DFT results

## Br/Al(110) at a coverage of 4.4 atoms/nm², recoil ejection of AlBr from the surface, AlBr group with 7 Al–Al bonds to the solid and its Al at 2.31 Å below the outermost atom, launched as a whole along the outward normal, 0.90 nm² surface cell, T = 0 K
DFT-r2SCAN results
mean length of its Al-Al bonds to the surface (before the kick): 2.82 Å
Al-Br bond length within the group (before the kick): 2.31 Å
total Bader charge of the group (before the kick): -0.10 e
Bader charge of the kicked Al (before the kick): 0.67 e
mean Bader charge of the Al bonded to it (before the kick): 0.08 e